Simulation summary

Calculations on TiPd2Bi in P4/mmm with DFT-r2SCAN yield a DOS at the Fermi level (SOC included) of 0.54 per eV per atom.
With DFT-r2SCAN, we obtain for Hf2VIr3 in R-3m a DOS at the Fermi level (SOC included) of 0.78 per eV per atom and a cohesive energy with SOC of 6.86 eV atom⁻¹.
With DFT-r2SCAN, we obtain for PtAu4 in I4/m a DOS at the Fermi level (SOC included) of 0.33 per eV per atom.
With DFT-r2SCAN, we obtain for Ca2In5Sn in Pbam a DOS at the Fermi level (SOC included) of 0.46 per eV per atom.
With DFT-r2SCAN, we obtain for MoNi2Pt6 in C2/m a DOS at the Fermi level (SOC included) of 0.84 per eV per atom.
With DFT-r2SCAN, we obtain for FeIrTe4 in P21/c a DOS at the Fermi level (SOC included) of 0.15 per eV per atom.
Calculations on Ba2W2N5 in C2/m with DFT-r2SCAN yield a DOS at the Fermi level (SOC included) of 0.12 per eV per atom.
With DFT-r2SCAN, we obtain for Ti4Nb4Sn3 in I4/mmm a DOS at the Fermi level (SOC included) of 0.94 per eV per atom.